formula  space group  method  effective mass of electrons [m0]
CoTeO<sub>3</sub>  Pnma  r2SCAN+U  13.00
Ca<sub>5</sub>(HAsO<sub>4</sub>)<sub>2</sub>(AsO<sub>4</sub>)<sub>2</sub>·4H<sub>2</sub>O  C2/c  DFT-r2SCAN  0.52
BaTeS3  Pna21  r2SCAN+rVV10  0.59
RhCu<sub>3</sub>F<sub>9</sub>  Cc  DFT-r2SCAN  39.00
ordered K<sub>0.5</sub>Li<sub>1.5</sub>O  P2<sub>1</sub>/c  DFT-r2SCAN  0.61
BaAc2BeS5  I4/mcm  DFT-r2SCAN  0.64
orthorhombic Br$_{2}$IORb$_{5}$  Immm, no. 71  r2SCAN+rVV10  0.39
InMnBi<sub>2</sub>O<sub>6</sub>  P1  r2SCAN+U  1.40